DFT results

Mg2ScTi3S8 (R-3m), As substituting for S (next to 1 Mg and 3 Ti), 1 in 16; mBEEF (remark: doubtful: it includes the strain energy of another functional's geometry); energy of substitution: 1.55 eV
monoclinic ScAs3S6 (P21/m, monoclinic), Si atom occupying an As lattice site (Si_As) (site 3 of 3), 1 of 12 replaced; SCAN+rVV10 (remark: doubtful: it includes the strain energy of another functional's geometry); energy of substitution: -0.12 eV
tetragonal iron disilicide (P4/mmm, tetragonal), Re atom occupying a Fe lattice site (Re_Fe), 1 of 8 replaced; DFT-LDA (remark: doubtful: it includes the strain energy of another functional's geometry); energy of substitution: 1.42 eV
WO3 (P-421m), Ir substituting for W, 1 in 8; HSE06 hybrid DFT (remark: doubtful: it includes the strain energy of another functional's geometry); energy of substitution: 8.00 eV
pyrochlore Y2V2O7, Mo atom occupying an Y lattice site (Mo_Y), 1 of 8 replaced; DFT (PBEsol); energy of substitution: 6.48 eV
L21 TiCo2Al, Mo atom occupying a Ti lattice site (Mo_Ti), 1 of 8 replaced; DFT (PBEsol); energy of substitution: 1.70 eV
Cd5HgO6 (C2/m), Au substituting for Cd (site 2 of 3), 1 in 15; r2SCAN+SOC (remark: doubtful: it includes the strain energy of another functional's geometry); energy of substitution: 3.23 eV
CuAu-ordered copper indium sulfide (P-4m2, tetragonal), Mo atom occupying an In lattice site (Mo_In), 1 of 8 replaced; BLYP (remark: doubtful: it includes the strain energy of another functional's geometry); energy of substitution: 1.13 eV
tetragonal AgCuIn2Te4 (I-42m, tetragonal), Zn atom occupying an Ag lattice site (Zn_Ag), 1 of 4 replaced; DFT-LDA (remark: doubtful: it includes the strain energy of another functional's geometry); energy of substitution: -0.02 eV
tetragonal CuIn4AlSe8 (P-42m, tetragonal), Sb atom occupying a Se lattice site (Sb_Se) (next to 1 Cu and 2 In), 1 of 16 replaced; r2SCAN meta-GGA; energy of substitution: 1.61 eV
monoclinic InSbF6 (C2/m, monoclinic), Pb atom occupying an In lattice site (Pb_In), 1 of 4 replaced; r2SCAN-L (remark: doubtful: it includes the strain energy of another functional's geometry); energy of substitution: 1.63 eV
tetragonal RbCuC2 (P42/mmc, tetragonal), Ba atom occupying a Rb lattice site (Ba_Rb), 1 of 8 replaced; r2SCAN+D4; energy of substitution: -0.90 eV